With AM05, we obtain for a neutral Sc antisite on the Pd site (Sc_{Pd}) (site 3 of 5) in Pd14 Sc1 V1 (P4/mmm, #123) (32-atom supercell, elemental reference states) (remark: doubtful: it includes the strain energy of another functional's geometry) a defect formation enthalpy ΔHf of -2.99 eV. Calculations on a neutral C vacancy (site 2 of 3) in ZrTi5C6 (P-3m1) (48-atom cell, from the pure elements) with PET-OMAD-S (machine-learned potential) yield a defect formation enthalpy ΔHf of 0.94 eV. With DFT-HSE06, we obtain for a (100) slab of Co1 Ge1 (Pnma, #62) (film 13.4 angstroms in thickness) a workfunction of 4.74 eV. Calculations on a (10-10) slab of gamma-MnSe (film 3.6 angstroms in thickness) with r²SCAN+SOC (remark: not the ground state; doubtful: it includes the strain energy of another functional's geometry) yield a surface energy per unit area of 0.38 J/m². With vdW-DF-C09, we obtain for the (010) surface of HfCoSi (Pnma) (7.6 Å film) (remark: doubtful: it includes the strain energy of another functional's geometry) a surface energy per unit area of 3.02 J/m². With LDA+U, we obtain for In2 Nb1 O8 V1 (I-4, #82) (remark: doubtful: it includes the strain energy of another functional's geometry) a mixing enthalpy with respect to I41/a InVO4 and I41/a InNbO4 of -2.982 meV/atom. With DFT-PBEsol, we obtain for a Na dopant on a Sr site (Na_{Sr}) (5-fold site) in Hg1 P2 Sr2 (Cmc2_1, #36) (with 12.5% sodium) a calculated largest gap near EF of 0.459 eV and a calculated E_gap (HOMO-LUMO) of 0.000 eV. With DFT-PBEsol, we obtain for half-Heusler HfRhAs (F-43m, #216) a mean atomic volume of 18.1 Å^3/atom. Calculations on Ta8Rh2GaSn (P422) with BLYP yield a mean density of states in a window of roughly ±0.4 eV centred on EF of 0.878 states/eV per atom. With DFT-r2SCAN, we obtain for the (010) surface of CoPd2 (Immm) (9.2 Å film) a mean density of states in a window of roughly ±0.2 eV centred on EF of 0.822 states/eV per atom, a spin polarization near the Fermi level of -58.53 % and a maximum spin magnetic moment on a single atom of 2.303 μB. Calculations on a (010) slab of Mo3 Nb1 W2 (Cmmm, #65) (film 19.0 angstroms in thickness) with vdW-DF2 yield a mean density of states in a window of roughly ±0.2 eV centred on EF of 0.850 states/eV per atom. Calculations on a neutral Si antisite on the vanadium site (Si_{V}) in Ni2 Si3 V1 (P-4m2, #115) (calculated in a cell of 24 atoms) with DFT-PBEsol yield an average outward movement of the atoms coordinating the defect site of -0.034 Å and a largest atomic shift in the host crystal of 0.061 Å. Calculations on a Pb dopant on a Mg site (Pb_{Mg}) in Cu1 Ga2 La1 Mg1 (I-4m2, #119) (substituted fraction x = 1/5) with r²SCAN-L (remark: doubtful: it includes the strain energy of another functional's geometry) yield a ΔE_sub of 0.27 eV. With HISS, we obtain for Gd1 O2 (C2/m, #12) a magnetic moment per atom of 2.33 Bohr magnetons per atom. Calculations on FeCo2Pd3 (Cm) with DFT-PBEsol yield a magnetic moment per atom of 1.23 Bohr magnetons per atom. With DFT-PBEsol, we obtain for a (010) slab of Nb1 Ta11 (Cmmm, #65) (film 13.9 angstroms in thickness) a mean density of states in a window of roughly ±0.2 eV centred on EF of 1.309 states/eV per atom. Calculations on an Ir dopant on a Pt site (Ir_{Pt}) in C15 YbPt2 (substituted fraction x = 1/16) with DFT-PBEsol (remark: doubtful) yield a mean density of states in a window of roughly ±0.4 eV centred on EF of 4.295 states/eV per atom. With DFT-HSE06, we obtain for the (111) surface of Sc6Si2C (Fm-3m) (5.0 Å film) a workfunction of 3.90 eV. Calculations on a sheet of GaBNP with DFT-PBEsol yield a conduction band minimum below the vacuum level of 4.09 eV. With DFT-r2SCAN, we obtain for a (11-20) slab of Cd1 Cl6 Cs1 Tl1 (P312, #149) (film 13.6 angstroms in thickness) a conduction band minimum below the vacuum level of 5.13 eV. With DFT-PBEsol, we obtain for a neutral Rh vacancy in Rh2Pd (P-3m1) (27-atom cell) a mean density of states in a window of roughly ±0.4 eV centred on EF of 1.559 states/eV per atom. With BLYP, we obtain for a neutral missing S atom (v_{S}) (next to 1 Ag and 3 Ti) in Ag3 S8 Ti3 (R-3m, #166) (calculated in a cell of 28 atoms) a mean density of states in a window of roughly ±0.4 eV centred on EF of 0.480 states/eV per atom. With DFT-r2SCAN, we obtain for the (11-20) surface of RuCo2Ni2Al5 (Cm) (8.1 Å film) a mean distance to the closest neighbouring atom of 2.453 Å, a film thickness measured between the outermost atomic centers of 6.219 Å and a minimum interatomic distance of 2.404 Å. Calculations on a neutral missing Cr atom (v_{Cr}) in Cr1 Ru3 (Imm2, #44) (36-atom simulation cell, Cr-rich chemical potentials) with DFT-HSE06 (remark: doubtful: it includes the strain energy of another functional's geometry) yield a defect formation enthalpy ΔHf of 1.22 eV. With DFT-HSE06, we obtain for the (100) surface of YZrGe (P4/nmm) (16.5 Å film) a workfunction of 3.57 eV. With r²SCAN+rVV10, we obtain for a (001) slab of Ge1 Ti1 V1 (P4/nmm, #129) (film 14.0 angstroms in thickness) a workfunction of 3.41 eV. With DFT-r2SCAN, we obtain for a neutral missing Y atom (v_{Y}) (next to 4 As and 2 Sb) in As3 Sb1 Y4 (Cmmm, #65) (calculated in a cell of 32 atoms) an average outward movement of the atoms coordinating the defect site of -0.033 Å and a largest atomic shift in the host crystal of 0.232 Å. With DFT-PBEsol, we obtain for a Cl dopant on a S site (Cl_{S}) in Cs1 Gd1 S2 (P6_3/mmc, #194) (substituted fraction x = 1/16) (remark: doubtful) a net spin magnetization integrated over the cell of 55.8 μB and a maximum spin magnetic moment on a single atom of 6.907 μB. Calculations on the (010) surface of TiMn2Pt3 (Cmmm) (5.9 Å film) with r²SCAN+SOC (remark: not the ground state; doubtful) yield a mean density of states in a window of roughly ±0.2 eV centred on EF of 0.656 states/eV per atom, a maximum spin magnetic moment on a single atom of 4.293 μB and a largest absolute orbital contribution to an atom's magnetic moment of 0.035 μB. Calculations on Nb2 Se4 Ta3 (Cm, #8) with DFT-PBEsol yield a mean density of states in a window of roughly ±0.4 eV centred on EF of 0.516 states/eV per atom and a mixing enthalpy with respect to I4/m Nb5Se4 and I4/m Ta5Se4 of 12.14 meV/atom. Calculations on a (10-11) slab of Hf1 O3 Pb1 (R-3, #148) (film 13.9 angstroms in thickness) with r²SCAN+SOC (remark: doubtful: it includes the strain energy of another functional's geometry) yield a surface energy per unit area of 0.96 J/m². With HSE06+D3, we obtain for a 2D sheet of Br2 Nb1 Se2 (C2/m, #12) (2-layer) a conduction-band effective mass of 3.00 mₑ.